β-Si3N4(0001) surface terminated with 6.0 NH2 and 6.0 NH per nm², band of the symmetric N-H stretch of hydrogen-bonded NH2 bonded to Si (one mode per cell) at the reacting site after the step N-H* + Si(nPr)(OMe)3 → N-Si(nPr)(OMe)2* + MeOH, cell area 1.5 nm²
functional: r2SCAN+rVV10
remark: the product may have lower forms
mean internuclear distance r of the bonds taking part in the stretch: 1.014 Å
interatomic force constant along the bond axis, from the Cartesian Hessian: 40.8 eV/Å²
hydrogen-bond length from H to N or O: 2.17 Å

(101) surface of α-cristobalite SiO2 with 4.9 Q³ silanols/nm², band of the antisymmetric C-H stretch of CH3 bonded to N (the lower in wavenumber of 2 such; 6 modes per cell) at the reacting site after the step Ge-O-H* + Hf(NMe2)4 → Ge-O-Hf(NMe2)3* + HNMe2 (earlier: GeCl4 binds at O-H and loses Cl as HCl, then H2O replaces the grafted group's Cl with OH, releasing HCl (three times)), cell area 1.6 nm²
functional: PBEsol
remark: the product may have lower forms
mean internuclear distance r of the bonds taking part in the stretch: 1.111 Å